First-principles data

compound  case  functional  remark  nitrogen 1s ionisation energy referred to the adsorbate-free surface's vacuum level after calibration against a single measured line [eV]  XPS chemical shift of N 1s from the substrate component [eV]  initial-state component of the N 1s binding energy shift with respect to the substrate line [eV]  relaxation contribution to the N 1s chemical shift with respect to the substrate peak [eV]
β-Si3N4(0001) (6.0 NH2/nm², 6.0 NH/nm²)  N atom (in C4H14N3Zr; bonded to 2 H and Zr; accepting an H bond from N) of the adsorbed product of the step N-Zr(NMe2)3* + NH3 → N-Zr(NH2)(NMe2)2* + HNMe2 (earlier: Zr(NMe2)4 binds at N-H and loses NMe2 as HNMe2), coverage 0.67 per nm²  r2SCAN ΔSCF on r2SCAN+rVV10 geometries  its lab check passed, but had no case like this; the product may have lower forms  401.05  0.63  0.00  0.63